[r²SCAN+rVV10 on rescaled r²SCAN geometries] Ni2Al3 [P-3m1], interstitial C, under 1 bar each of CH4 and H2, if no compound forms (remark: not checked against measurements): log₁₀ solubility of C (C/host atomic ratio) at 100 °C = -45.2, log₁₀ solubility of C (C/host atomic ratio) at 400 °C = -22.7, log₁₀ solubility of C (C/host atomic ratio) at 800 °C = -12.0